Crystal & Space group & System & Functional & Remark & Result \\
\hline
YPd & Cmcm & - & HSE & - & mean density of states in a window of roughly ±0.2 eV centred on E$_{F}$ 0.557 states/eV per atom; Fermi velocity averaged over the Fermi surface 5.857 10⁵ m/s \\
V$_{2}$Ir$_{3}$Zn & P4/mmm & at 4.5 GPa & vdW-DF2 & - & mean density of states in a window of roughly ±0.2 eV centred on E$_{F}$ 1.044 states/eV per atom \\
TiV$_{2}$Mn & Fm-3m & - & LAK & doubtful: a missing or small moment may come from starting with too little spin, or none & mean density of states in a window of roughly ±0.2 eV centred on E$_{F}$ 1.484 states/eV per atom; Fermi velocity averaged over the Fermi surface 3.219 10⁵ m/s \\
TaCu$_{5}$Au$_{4}$ & C2/m & - & r²SCAN & - & mean density of states in a window of roughly ±0.2 eV centred on E$_{F}$ 0.290 states/eV per atom \\
Sb$_{2}$InSn & P4/mmm & -3% (001) biaxial strain, out-of-plane dimension fixed & HSE & doubtful: the k-mesh, or the interpolation on it, may be too coarse & mean density of states in a window of roughly ±0.2 eV centred on E$_{F}$ 0.441 states/eV per atom; Fermi velocity averaged over the Fermi surface 9.318 10⁵ m/s \\
LaPd & P6$_{3}$/mmc & - & r²SCAN & - & mean density of states in a window of roughly ±0.2 eV centred on E$_{F}$ 0.671 states/eV per atom; Fermi velocity averaged over the Fermi surface 4.522 10⁵ m/s \\
epsilon-Ni$_{3}$N & - & - & HSE & - & mean density of states in a window of roughly ±0.2 eV centred on E$_{F}$ 0.327 states/eV per atom \\
ScFeCo & Imma & - & r²SCAN & - & mean density of states in a window of roughly ±0.2 eV centred on E$_{F}$ 0.515 states/eV per atom; spin polarization P close to the Fermi level -33.11 %; largest local spin magnetic moment μ$_{spin}$ 2.591 μ_B \\
Ta$_{2}$W$_{5}$ & C2/m & +3% (001) biaxial strain, out-of-plane dimension fixed & r²SCAN & - & mean density of states in a window of roughly ±0.2 eV centred on E$_{F}$ 0.403 states/eV per atom; E(ε) − E(0) 55.48 meV atom⁻¹; average in-plane normal stress (+ tensile, − compressive) 16.99 GPa \\
In7Te & Fm-3m & -0.8% uniaxial strain along [111] & GGA-PBEsol & doubtful: the k-mesh, or the interpolation on it, may be too coarse & mean density of states in a window of roughly ±0.2 eV centred on E$_{F}$ 0.381 states/eV per atom; E(ε) − E(0) 0.341 meV atom⁻¹; uniaxial stress (tension positive) -0.496 GPa \\
Hf$_{2}$Ta$_{3}$N$_{4}$ & P-3m1 & - & WC & - & mean density of states in a window of roughly ±0.2 eV centred on E$_{F}$ 0.304 states/eV per atom \\
TiV$_{2}$Ta$_{3}$Ge$_{3}$ & Amm2 & strained +6.75% in shear between [001] and [100] & r²SCAN & - & mean density of states in a window of roughly ±0.2 eV centred on E$_{F}$ 0.511 states/eV per atom; spin polarization P close to the Fermi level 46.17 %; largest local spin magnetic moment μ$_{spin}$ 1.311 μ_B \\